First-principles data

gaseous BH3(OH2), name: aquatrihydridoboron / ωB97M-V//ωB97X-D3(BJ) (remark: the ion is at best metastable) / weight of B-centered 2p orbitals in the fragmented anion's excess-electron orbital: 94 % / RMS radius of the excess-electron orbital in the fragmented anion: 2.2 Å